crystal, case, theory, remark, equilibrium charge state for E_F = E_VBM of 4H-SiC [e], equilibrium charge state at E_F = E_C in 4H-SiC [e]
a C vacancy near the interface of SiO2 on the polar faces of 4H-SiC (model 3), "3.8 Å into the 4H-SiC from interface 1, the Si face, (0001), of 4H-SiC against SiO2, at a site bonded to 4 Si", HISS, one site in one model; shallow levels aren't counted, 2, -2